Calculated properties

Formula & Space group & System & Method & Remark & Result & experiment \\
\hline
B1 O4 Ta1 & I4$_{1}$/a & - & DFT-r2SCAN & - & static dielectric constant 17.6 & - \\
Ta3Mo2Se2 & I4/mmm & - & vdW-DF3-opt2 & - & formation energy -0.41 eV per atom & - \\
MgAl2Te2Se2 & R-3m & - & r²SCAN+rVV10 & - & calculated least direct gap 2.53 eV & - \\
Ge1 N2 Sn1 Sr3 & P2$_{1}$/m & - & PBEsol, from the Fermi surface & - & mean plasma frequency 2.68 eV & - \\
Mg1 Si1 Te3 & Fdd2 & - & r²SCAN+rVV10 & - & formation energy -0.33 eV per atom & - \\
Zn4Se2I3Br & Pmm2 & - & HSE06+D3 & - & calculated least direct gap 2.96 eV; density 5.14 g/cm³; energy above competing phases 7 meV/atom & - \\
Ba2 Br1 F5 Pb1 & P4mm & - & r²SCAN+rVV10 & - & density 6.07 g/cm³; cohesive energy 4.92 eV/atom & - \\
NbSe2 & P63/mmc & - & DFT-r2SCAN & - & formation energy -0.98 eV per atom & - \\
PtBi2 & P31m & - & r²SCAN+rVV10, for the best-conducting or the mean polarisation & - & energy of the lowest plasmon for the best-conducting or the mean polarisation 13.85 eV & - \\
Ca3 N3 Ni2 & I4/mmm & - & DFT-r2SCAN & - & largest atomic moment 0.79 μB; magnetisation 0.00 T; size of the spin polarisation at Fermi level 0.0 %; lead of parallel spins over the best other order -27 meV per magnetic atom & - \\
Nb3 Te1 & Pm$\bar{3}$n & - & r²SCAN+rVV10 & - & calculated band gap 0.00 eV & band gap 0 eV (A15, a metal, no gap) \\
Au2 Zn1 Zr1 & Fm$\bar{3}$m & - & DFT-PBE & - & volume 18.2 Å³ per atom & - \\
KAgAl2Cl8 & I-4 & - & r²SCAN+rVV10 & - & energy above competing phases 29 meV/atom & - \\
Bi1 Pb1 Tl1 & P$\bar{6}$m2 & - & DFT-r2SCAN & - & density 10.77 g/cm³; cohesive energy 2.41 eV/atom; states at Fermi level 0.45 per eV per atom & - \\
As2 Bi1 O8 Sb1 & Pm & - & DFT-r2SCAN & - & net magnetic moment 0.00 μB per atom & - \\
Ag1 S2 Sc1 & P$\bar{4}$2$_{1}$m & - & r²SCAN+rVV10 & - & net magnetic moment 0.00 μB per atom & - \\
I1 In1 & Cmcm & - & DFT-PBEsol & - & net magnetic moment 0.00 μB per atom & - \\
Br2 Mn1 & I$\bar{4}$2d & - & r²SCAN+U, averaged at 300 K & - & mean hole mass 4.49 mₑ & - \\
S1 Se1 W1 & P$\bar{6}$m2 & - & DFT-r2SCAN & - & density-of-states mass of the electrons 1.58 mₑ; electron mass in the lightest direction 0.31 mₑ; electrons' distance to the next band at their edge 1.04 eV; density-of-states mass of the holes 0.80 mₑ; hole mass in the lightest direction 0.67 mₑ; hole mass in the heaviest direction 1.00 mₑ & - \\
SnB2O3F2 & P31m & - & DFT-r2SCAN & - & volume 10.5 Å³ per atom & - \\
Ac2 Al1 O6 Sc1 & Fm$\bar{3}$m & - & r²SCAN+rVV10 & - & net magnetic moment 0.00 μB per atom & - \\
B1 Ta2 & I4/mcm & - & DFT-r2SCAN & - & lowest optical vibration at Γ -150 cm⁻¹; highest vibration at Γ, without the longitudinal shift 570 cm⁻¹ & - \\
Be2 La1 Si2 & I4/mmm & - & r²SCAN+rVV10 & - & formation energy -0.38 eV per atom & - \\
Ni2 P2 Zr1 & I4/mmm & - & a learned potential, on a structure that the potential relaxed and DFT didn't & - & volume by a learned potential, on a structure that it relaxed and DFT didn't 12.82 Å³ per atom; formation energy by a learned potential, on a structure that it relaxed and DFT didn't -0.915 eV per atom; energy above rivals by a learned potential, on a structure that it relaxed and DFT didn't 95 meV per atom & - \\
Ca1 Mg1 P4 Si2 & I$\bar{4}$ & - & DFT-r2SCAN & - & density 2.39 g/cm³; cohesive energy 3.94 eV/atom & - \\
Al1 Ge2 Ho2 & P4/mbm & - & DFT-r2SCAN & - & volume 20.6 Å³ per atom & - \\
As1 K1 Li2 & Fm$\bar{3}$m & - & DFT-PBE & - & net magnetic moment 0.00 μB per atom & - \\
Au1 Li3 S2 & Ibam & - & r²SCAN+rVV10 & without LO-TO splitting & highest zone-center phonon frequency 414 cm⁻¹ & - \\
F4 Li2 Ni1 & I4/mmm & - & derived from harmonic phonons (r²SCAN+U, with PBE+U's Born charges) & - & harmonic heat capacity per volume at 298 K by r2SCAN+U 3.55 MJ/(m³·K) & - \\
Ag1 C1 N1 & R3m & start: r²SCAN & GW (G₀W₀@r²SCAN) & - & calculated band gap 5.50 eV & - \\
β-BaZn$_{2}$P$_{2}$ & - & - & r²SCAN+rVV10 & - & density 5.23 g/cm³; energy above competing phases 26 meV/atom; cohesive energy 3.36 eV/atom & - \\
I6 K2 Sn1 & I4/m & - & DFT-HSE06 & - & calculated band gap 1.39 eV & - \\